DFT results

Compound	System	Method	Remark	Energy required for desorption of the etch product [eV]
six-coordinate site of α-AlF3(01-12)	reaction AlBr3* → Al vacancy + AlBr3(g) at a top Al atom (originally bonded to 6 F), surface area of 1.92 nm² per cell	rev-vdW-DF2//r2SCAN+rVV10	not checked against measurements; a state may be metastable	2.58
F-terminated m-HfO2(-111) (18.3 F nm⁻²)	reaction HfH2* + 2 F* → Hf vacancy + HfH2F2(g) at a top Hf atom (originally bonded to 6 F; already out on the surface, 6.3 Å from its lattice site), with surface reconstruction, 1.31 nm² surface cell	ωB97M-V//r2SCAN+rVV10	not checked against measurements; includes a rearrangement of the surface; the surface has many rebuilt forms, and lower ones may exist; the surface is metastable, as it has a lower form	2.59
CoCl2 (10-14) with one CoCl2 unit added	reaction Co(C2H5)2* → Co(C2H5)2(g) at the added Co atom (originally bonded to 4 Cl), surface area of 1.49 nm² per cell	rev-vdW-DF2//r2SCAN+rVV10	not checked against measurements; another spin state is close in energy; its electronic state is in doubt	2.13
α-PdCl2 (110) surface	reaction PdBr* + Cl* → Pd vacancy + PdClBr(g) at a top Pd atom (originally bonded to 4 Cl), surface area of 1.55 nm² per cell	rev-vdW-DF2//r2SCAN+rVV10	not checked against measurements; another spin state is close in energy	4.59
YF3(010) with one added YF3 unit	reaction YCl* + 2 F* → YF2Cl(g) at the added Y atom (originally bonded to 6 F), 1.66 nm² cell	HSE06-D3(BJ)//r2SCAN+rVV10	not checked against measurements	3.31
(110) surface of MgF2	reaction Mg(OiPr)2* → Mg vacancy + Mg(OiPr)2(g) at a top Mg atom (originally bonded to 5 F), surface area of 1.58 nm² per cell	rev-vdW-DF2//r2SCAN+rVV10	not checked against measurements; a state may be metastable	5.13
(10-10) surface of LaCl3	reaction La(Me2amd)2* + Cl* → La vacancy + LaCl(Me2amd)2(g) (Me2amd = N,N'-dimethylacetamidinate) at a top La atom (originally bonded to 8 Cl), surface area of 1.96 nm² per cell	HSE06-D3(BJ)//r2SCAN+rVV10	not checked against measurements	4.79
(100) surface of HfF4	reaction Hf(DME)* + 4 F* → Hf vacancy + HfF4(DME)(g) (DME = 1,2-dimethoxyethane) at a top Hf atom (originally bonded to 6 F), surface area of 1.52 nm² per cell	r2SCAN+rVV10	not checked against measurements	4.21
(111) surface of CaF2	reaction CaBr2* → Ca vacancy + CaBr2(g) at a top Ca atom (originally bonded to 7 F), surface area of 1.52 nm² per cell	rev-vdW-DF2//r2SCAN+rVV10	not checked against measurements; a state may be metastable	5.68
surface-fluorinated rutile-type SnO2(110) with an areal F density of 9.3 nm⁻²	reaction Sn(tfac)3* + F* → Sn vacancy + SnF(tfac)3(g) (tfac = trifluoroacetylacetonate) at a top Sn atom (originally bonded to 5 O and 1 F), surface area of 1.29 nm² per cell	r2SCAN+rVV10	not checked against measurements; a state may be metastable; crowded by its periodic images; sensitive to the slab's thickness	3.46
(01-12) surface of InF3	reaction In(THF)* + 3 F* → In vacancy + InF3(THF)(g) at a top In atom (originally bonded to 6 F), surface area of 1.17 nm² per cell	rev-vdW-DF2//r2SCAN+rVV10	not checked against measurements	4.03
Ni(111) (one adatom)	reaction NiCl2(TMEDA)* → NiCl2(TMEDA)(g) (TMEDA = tetramethylethylenediamine) at the added Ni atom (originally bonded to 3 Ni), surface area of 1.30 nm² per cell	rev-vdW-DF2//r2SCAN+rVV10	not checked against measurements; a state may be metastable	2.79
bare β-Ga2O3(010)	reaction GaCl3(THF)* + 3 H* (on O) → Ga vacancy holding 3 H + GaCl3(THF)(g) at a top Ga atom (originally bonded to 3 O), 1.37 nm² cell	RPBE//r2SCAN+rVV10	not checked against measurements; a state may be metastable; the surface is metastable, as it has a lower form	0.76
clean NiO(100) surface	reaction NiCl2(py)2* + 2 H* (on O) → Ni vacancy holding 2 H + NiCl2(py)2(g) (py = pyridine) at a top Ni atom (originally bonded to 5 O), surface area of 1.38 nm² per cell	RPBE//r2SCAN+rVV10	not checked against measurements; a structure isn't fully relaxed; another spin state is close in energy	-0.06
(10-14) surface of MnCl2	reaction Mn(OCH3)2* → Mn vacancy + Mn(OCH3)2(g) at a top Mn atom (originally bonded to 5 Cl), surface area of 1.58 nm² per cell	RPBE//r2SCAN+rVV10	not checked against measurements	1.52
(0001) surface of LaF3	reaction La(NH2)* + 2 F* → La vacancy + LaF2(NH2)(g) at a top La atom (originally bonded to 9 F), surface area of 1.33 nm² per cell	HSE06-D3(BJ)//r2SCAN+rVV10	not checked against measurements	5.94
HfF4(100)	reaction Hf(NH2)4* → Hf vacancy + Hf(NH2)4(g) at a top Hf atom (originally bonded to 6 F), 1.52 nm² cell	ωB97M-V//r2SCAN+rVV10	not checked against measurements	4.93
(10-14) surface of FeCl2	reaction Fe(CH3CN)* + 2 Cl* → Fe vacancy + FeCl2(CH3CN)(g) at a top Fe atom (originally bonded to 5 Cl), surface area of 1.50 nm² per cell	rev-vdW-DF2//r2SCAN+rVV10	not checked against measurements; includes a rearrangement of the surface; its electronic state is in doubt; the vacancy's form may be peculiar to r2SCAN+rVV10	1.21
ScF3 (100) facet at its site of sixfold coordination	reaction Sc(OCH3)3* → Sc vacancy + Sc(OCH3)3(g) at a top Sc atom (originally bonded to 6 F), surface area of 1.62 nm² per cell	ωB97M-V//r2SCAN+rVV10	not checked against measurements; includes a rearrangement of the surface; the vacancy's form may be peculiar to r2SCAN+rVV10	4.88
GaF3(01-12) at its fivefold site	reaction Ga(NMe3)* + 3 F* → Ga vacancy + GaF3(NMe3)(g) at a top Ga atom (originally bonded to 5 F), surface area of 2.01 nm² per cell	HSE06-D3(BJ)//r2SCAN+rVV10	not checked against measurements	4.21
CdF2(111)	reaction Cd(C2H5)* + F* → Cd vacancy + CdF(C2H5)(g) at a top Cd atom (originally bonded to 7 F), 1.50 nm² cell	r2SCAN+rVV10	not checked against measurements; a state may be metastable	3.15
NiCl2 (10-14) with one NiCl2 unit added	reaction Ni(TMEDA)* + 2 Cl* → NiCl2(TMEDA)(g) (TMEDA = tetramethylethylenediamine) at the added Ni atom (originally bonded to 4 Cl), surface area of 1.44 nm² per cell	HSE06-D3(BJ)//r2SCAN+rVV10	not checked against measurements	1.82
(001) surface of SnF4	reaction Sn(OH)* + 3 F* → Sn vacancy + SnF3(OH)(g) at a top Sn atom (originally bonded to 6 F), surface area of 1.65 nm² per cell	r2SCAN+rVV10	not checked against measurements	4.77
β-ZrF4(100) with one added ZrF4 unit	reaction Zr(en)* + 4 F* → ZrF4(en)(g) (en = ethylenediamine) at the added Zr atom (originally bonded to 6 F), 1.54 nm² cell	r2SCAN+rVV10	not checked against measurements	3.38